Calculated properties

We ran GGA-PBEsol on MnVInB2 (C2/m) and found that its density of states within about 0.4 eV of the Fermi level is 0.683 states/eV per atom, its spin polarisation near the Fermi level is 3.75 %, its largest spin moment on one atom is 0.213 μB and its energy of mixing from Mn2InB2 and V2InB2 in the Cmmm structure is 14.35 meV/atom.
When SiAsPO7 (P2_1) is calculated with GGA-PBE (remark: doubtful: it includes the strain energy of another functional's geometry), the formation energy is -1.73 eV/atom.
When the (11-20) face of BAlNP (R3m) (9.5 Å thin film) is calculated with HSE06@PBE, the ionization energy is 5.52 eV.
When a neutral lithium interstitial defect in ordered Cd0.5Zn0.5O (P3m1) (36-atom simulation cell, with respect to the elemental phases) is calculated with GGA-PBEsol, the formation energy is -1.55 eV.